{"formula": "AlN", "sg": "P63mc", "case": "ordered alloy with Mn on 1 of 8 Al sites, wurtzite structure, neutral Al7MnN8 cell of symmetry P3m1, in shear on (10-10) along [-12-10], other stresses relaxed", "xc": "PBEsol", "remark": "not checked against measurements; earlier instabilities weren't tested", "ideal shear strength (first peak of the true stress) [GPa]": 12.8, "engineering shear strain at the peak stress [%]": 20, "change in the ideal shear strength from the pure host's [%]": -23.8}
{"formula": "slab model of the tetragonal Hf0.5Zr0.5O2 (101) surface (P42/nmc, free-standing, 6 cation layers)", "case": "indexed on a 3.6 × 3.6 × 5.2 Å cell, Hf and Zr in alternate planes, bare, doped with 2 La for Hf and 1 O vacancy per 45 Å² cell, dopants in the second cation layer", "xc": "PBEsol on r2SCAN+rVV10 geometries", "remark": "not checked against measurements; the doped film is only metastable", "solution energy (taking up hexagonal La2O3 and giving off monoclinic HfO2) [eV per La]": -0.491, "change on doping in the vacuum-level step (face near the dopants minus far face) [eV]": -1.19}
{"formula": "additional yttrium atom in the amorphous SiO2 matrix", "case": "charge q = +2, EF − E_VBM = Eg/2, mean of the per-cell minimum-energy sites", "xc": "HSE06 on r2SCAN geometries", "remark": "not checked against measurements; a learned potential made the glass; charge or spin leaves the guest in some cells", "solution energy (against a free Y atom) [eV]": -4.60}
{"formula": "gaseous In(hmds)", "case": "name: (bis(trimethylsilyl)amido)indium", "xc": "ωB97X-D3(BJ)", "In-N distance [Å]": 2.109}
{"formula": "TiAl", "sg": "P4/mmm, #123", "case": "H at a vacancy trap on the Ti sublattice", "xc": "r2SCAN+rVV10 on rescaled r2SCAN geometries", "remark": "not checked against measurements; run without spin, though r2SCAN would give the crystal moments", "log10 of the vacancies per host atom needed to trap half of the H (100 °C)": -3.9, "log10 of the vacancies per host atom needed to trap half of the H (400 °C)": -2.6, "log10 of the vacancies per host atom needed to trap half of the H (800 °C)": -2.0}
{"formula": "WH2Cp adsorbed on W(110)", "xc": "rev-vdW-DF2", "shortest bond from adsorbate W to surface W [Å]": 2.61, "shortest bond from adsorbate H to surface W [Å]": 1.89, "longest W-C bond length within the adsorbate [Å]": 2.37, "longest C-C bond length within the adsorbate [Å]": 1.43, "longest W-H bond length within the adsorbate [Å]": 1.81}
{"formula": "YAl3N4", "sg": "Cm, #8", "case": "H_i defect, ordered structure, atoms exchanged with the bulk elements", "xc": "r2SCAN with HSE06 band edges", "remark": "a lower state may be missing; not checked against measurements", "formation energy with Fermi level in mid gap [eV]": -0.60, "most stable charge with Fermi level in mid gap [e]": 1}
{"formula": "a-SiO2 with OH coverage of 4.1 nm⁻²", "case": "C atom (in a molecule with no bond to the surface; bonded to H, 2 C and Zr; one of 5 alike) of intact adsorbed ZrCp(NMe2)3, coverage 0.69 × 10¹⁴ cm⁻²", "xc": "PBEsol ΔSCF on r2SCAN+rVV10 geometries", "remark": "its lab check passed, but had no case like this; one small patch, and a learned potential made the glass; the surface is metastable, as it has a lower form; at best metastable, as a reacted form is lower", "core-level C 1s binding energy (from the vacuum level of the adsorbate-free surface, calibrated to one measured line) [eV]": 290.53}
{"formula": "c-[C(CHC)CHCHCHCH]* + O* → c-[C(CHC)CCHCHCH]* + OH* on Ir(111)", "xc": "r2SCAN+rVV10//rev-vdW-DF2", "remark": "not checked against measurements", "reaction energy (each species adsorbed separately) [eV]": 0.78}
{"formula": "gaseous SiH2(PH3)⁻", "case": "doublet, anion of: dihydrido(phosphine)silicon", "xc": "ωB97X-D3(BJ)", "Si-H distance (center to ligand) [Å]": 1.538, "Si-P distance [Å]": 2.680, "H-Si-H angle [degrees]": 94, "smallest H-Si-P angle [degrees]": 92, "largest H-Si-P angle [degrees]": 93}
{"formula": "Ir on Pd's site in amorphous Pd80Si20", "case": "mean over sites", "xc": "PBEsol on r2SCAN geometries", "remark": "not checked against measurements; a learned potential made the glass; some hops don't start from their lowest state; some hops differ from the host atom's; sites were chosen for an easy hop of the host's atom", "binding energy to a neighbouring Pd vacancy (positive if they attract) [eV]": -0.13}
{"formula": "Cl-adsorbed Ag(111) (θ = 20.8 Cl/nm², initially adsorbate-free surface)", "case": "simulation cell with a 0.86 nm² cross-section parallel to the surface", "xc": "r2SCAN+rVV10", "remark": "a rebuilt layer, which a real surface needn't reach", "mean Bader charge (added Cl bonded to 5 Ag, with at least one of those over 0.6 Å above it) [e]": -0.58, "mean Cl-Ag bond length (added Cl bonded to 5 Ag, with at least one of those over 0.6 Å above it) [Å]": 2.758}
{"formula": "the reaction Co(iPr-amd)2* → Co(CH3CH(CH3)NC(CH2)NCH(CH3)CH3)(iPr-amd)* + H* on Si-terminated CoSi2(111) precovered with 5.4 Cl per nm²", "case": "1.49 nm² cell, iPr-amd: N,N'-diisopropylacetamidinate", "xc": "rev-vdW-DF2", "C-H distance in the transition state (breaking bond) [Å]": 1.59, "magnitude of the transition state's imaginary frequency (rigid slab) [cm-1]": 1284, "net Bader charge on the adsorbate in the transition state [e]": 0.16, "zero-point correction to the forward barrier [eV]": -0.16}
{"formula": "bare Ru(0001)", "case": "reaction [C6H13S]* + HfCp(NMe2)3 → NMe2* + [C6H13S]Hf(C5H5)(NMe2)2 (HfCp(NMe2)3 = (cyclopentadienyl)tris(dimethylamido)hafnium) at a full inhibitor layer of hexanethiol (bound by HexSH → C6H13S* + ½ H2; 5.7 per nm²), less one molecule per cell,, 1.57 nm² cell, gas at 10 Pa", "xc": "transition-state theory on optB88-vdW//r2SCAN+rVV10", "remark": "not checked against measurements; from a constrained structure, not a true saddle; the final products' energy is unknown; with estimated vibrations", "log10 of the net rate per site in s⁻¹, ignoring competing reactions (150 °C)": -69.4, "log10 of the net rate per site in s⁻¹, ignoring competing reactions (250 °C)": -57.5, "log10 of the net rate per site in s⁻¹, ignoring competing reactions (350 °C)": -49.4}
{"formula": "the reaction TiF4* + SiI3* → TiF3* + SiFI3* on Si-terminated C54-TiSi2(111)", "xc": "RPBE//rev-vdW-DF2", "remark": "DFT didn't follow the whole path; further bonds break past the saddle", "activation barrier from the separately adsorbed reactants [eV]": 1.56}
{"formula": "gas-phase reaction CHCNH2 → CHCNH + H", "xc": "RPBE//PBE0-D3(BJ)", "reaction enthalpy at 298 K [kJ/mol]": 318.1}
{"formula": "diamond cubic Si", "case": "(Ge_Si + C_i) complex, charge -1, spin 1/2, about Cs symmetry, nucleus: C with 3 Si at 1.76 to 1.80 Å, part of the defect, 1.76 Å from the atom with the most spin", "xc": "DD-PBE0 on HSE06 geometries", "remark": "rough, as it's sensitive to the k-mesh", "isotropic ¹³C hyperfine coupling a [MHz]": 4.63, "axial ¹³C hyperfine coupling b (A∥ = a + 2b) [MHz]": 1.66}
{"formula": "RhAl", "sg": "Pm-3m, #221", "case": "freestanding 0.84 nm thick membrane with (110) surface orientation, made, [001] transport, 4 ML slab, 300 K", "xc": "r2SCAN", "remark": "not checked against measurements", "ballistic conductance per width (Fermi level shifted by -0.2 eV) [G₀/nm]": 7.40, "ballistic conductance per width (Fermi level shifted by -0.1 eV) [G₀/nm]": 7.66, "ballistic conductance per width (Fermi level shifted by +0.1 eV) [G₀/nm]": 7.54, "ballistic conductance per width (Fermi level shifted by +0.2 eV) [G₀/nm]": 7.63}
{"formula": "decomposition of adsorbed CH3N(C)CH2 to adsorbed CH3NC and adsorbed CH2 on Al/Co-terminated CoAl(110)", "xc": "harmonic transition-state theory on RPBE//rev-vdW-DF2", "remark": "the program warned about an electronic state", "log10 of the forward rate constant in s⁻¹ (200 °C)": 3.8, "log10 of the forward rate constant in s⁻¹ (300 °C)": 5.4, "log10 of the forward rate constant in s⁻¹ (400 °C)": 6.6, "log10 of the backward rate constant in s⁻¹ (300 °C, per site at unit coverages)": 1.7}
{"formula": "Sr5Ti4O13 member of the Ruddlesden-Popper homologous series", "case": "(001) film clamped to the lattice of SrMoO3, space group Cmc21, the ideal Ruddlesden-Popper cell's axes a ≤ b", "xc": "LDA", "remark": "the same calculation in PBEsol on the r2SCAN+rVV10 structure missed its lab check", "optical permittivity along a": 5.64, "optical permittivity along b": 5.64, "optical permittivity along c": 5.64}
{"formula": "gas-phase dissociation FeCp(SiH3)(CO)2 → FeCp(SiH3)(CO) + CO", "xc": "B2GP-PLYP-D3(BJ)//ωB97X-D3(BJ)", "remark": "not checked against measurements; the double hybrid and the other functionals disagree; spin-contaminated", "bond dissociation energy at 0 K [eV]": 3.08}
{"formula": "pristine (100) facet of Cu", "case": "ordered monolayer of the phosphonic acid C4H11O3P (R-PO(OH)2 → RPO3* + H2, R = butyl), areal density 4.51 nm⁻², 2-molecule supercell", "xc": "r2SCAN+rVV10 on rev-vdW-DF2 geometries", "remark": "this kind of calculation missed its lab check; such changes were mostly too negative", "change in work function on coating [eV]": 0.06}
{"formula": "Hf0.5Zr0.5O2:Ti (Pca2₁, Ti on 25% of cation sites)", "case": "relaxed lattice parameters and positions (zero stress), one Hf12Zr12Ti8O64 SQS, no configurational averaging", "xc": "LDA", "remark": "not checked against measurements", "lattice constant a [Å]": 5.143, "lattice constant b [Å]": 4.911, "lattice constant c [Å]": 4.949}
{"formula": "missing O atom with H added, near the boundary of amorphous Al2O3 on amorphous InGaZn4O7", "case": "within non-crystalline InGaZn4O7, 6.4 Å from interface no. 1", "xc": "TASK", "remark": "one site in one model; shallow levels aren't counted; the passivant doesn't stay bonded at the defect; includes a wider rearrangement of the stack", "stable charge with the Fermi level at the VBM of amorphous InGaZn4O7 [e]": 3, "stable charge with the Fermi level at the CBM of amorphous InGaZn4O7 [e]": 1}
{"formula": "dissociative ionization of gaseous CH2FCHF to CH2F⁺ + CHF + 2e⁻ by electron impact", "case": "parent molecule: 1,2-difluoroethyl radical", "xc": "B2GP-PLYP-D3(BJ)//ωB97X-D3(BJ)", "remark": "not checked against measurements", "thermochemical threshold energy at 0 K [eV]": 12.83}
{"formula": "amorphous In-Ga-Zn oxide (In:Ga:Zn = 5:1:3)", "case": "O atom (bonded to 3 In and 1 Zn at 2.00 to 2.18 Å), defect-free, quenched sample 2", "xc": "LAK on r2SCAN geometries", "remark": "such values missed their lab check; a learned potential made the glass", "quadrupole coupling C_Q of ¹⁷O [MHz]": 2.13}
{"formula": "vitreous SrTiO3", "case": "reaction Ti-O + H2O → Ti-OH + H-O of one molecule with one Ti-O bond, single site picked for low TS energy, d(Ti–O) = 1.76 Å, attacked Ti coordination 5 O, leaving O coordination 1 Ti + 2 Sr, angles to the bond at that O = 96°, 141°", "xc": "PBE0-D3(BJ) on r2SCAN+rVV10 geometries", "remark": "not checked against measurements; a learned potential made the glass; other bonds change too; the search is unsure in glasses with a metal", "energy of the molecule beside the bond before it reacts (relative to the free gas and the empty glass) [eV]": -0.55}
{"formula": "ordered PbZr0.5Ti0.5O3", "sg": "R3m, #160", "case": "Cu_Zr defect", "xc": "r2SCAN", "remark": "this charge state isn't settled", "distance from the Cu atom to its nearest neighbour, O (charge +3) [Å]": 1.94, "displacement of the Cu atom from the lattice site (charge +3) [Å]": 0.36, "distance from the Cu atom to its nearest neighbour, O (charge -1) [Å]": 1.94, "displacement of the Cu atom from the lattice site (charge -1) [Å]": 0.12, "distance from the Cu atom to its nearest neighbour, O (charge -2) [Å]": 1.95, "displacement of the Cu atom from the lattice site (charge -2) [Å]": 0.21}
{"formula": "4H-SiC", "sg": "P63mc, #186", "case": "(B_C + F_i) complex, 4H polytype, charge +1, spin 1/2, on the quasi-cubic site of C, about Cs symmetry, nucleus: C with 4 Si at 1.84 to 1.91 Å, 2.92 Å from the atom with the most spin", "xc": "HSE06", "principal ¹³C hyperfine value (smallest in size) [MHz]": 14.0, "principal ¹³C hyperfine value (middle in size) [MHz]": 15.1, "principal ¹³C hyperfine value (largest in size) [MHz]": 47.8, "core-polarization part of the isotropic ¹³C hyperfine coupling [MHz]": -12.0}
{"formula": "gaseous Ta(O)H", "case": "name: hydridooxotantalum", "xc": "r2SCAN-D4//ωB97X-D3(BJ)", "remark": "not checked against measurements", "anion vertical detachment energy [eV]": 1.24}
{"formula": "hydroxylated monoclinic HfO2(-111) with 2.3 terminal and 2.3 bridging OH/nm²", "case": "reaction O-H* + O-HfCl3* → (O)2HfCl2* + HCl (later ligand exchange; following O-H* + HfCl4 → O-HfCl3* + HCl; the grafted Hf is bonded to two O and one OH of the surface), cell cross-section 1.31 nm² parallel to the surface", "xc": "transition-state theory on RPBE//r2SCAN+rVV10", "remark": "r2SCAN+rVV10 missed its lab check on barriers; the products lie above the transition state", "log10 of the rate constant of crossing the barrier in s⁻¹ (100 °C)": -2.3, "log10 of the rate constant of crossing the barrier in s⁻¹ (200 °C)": 1.0, "log10 of the rate constant of crossing the barrier in s⁻¹ (300 °C)": 3.3, "log10 of the rate constant of crossing the barrier in s⁻¹ (400 °C)": 4.8}
{"formula": "ordered Hf0.5Zr0.5O2", "sg": "Pc, #7", "case": "(V_O + V_O) complex, polar orthorhombic phase, Hf and Zr in alternate (001) planes, charge +1, spin 1/2, on the O site with 1 Hf and 2 Zr at a mean 2.11 Å and the O site with 2 Hf and 2 Zr at a mean 2.19 Å, about C1 symmetry, nucleus: Hf with 7 O at 2.04 to 2.26 Å, 6.5 Å from the atom with the most spin", "xc": "HSE06", "net spin on the atom (in its Voronoi cell) [electrons]": 0.003, "net d spin on the atom (in its PAW sphere) [electrons]": 0.002}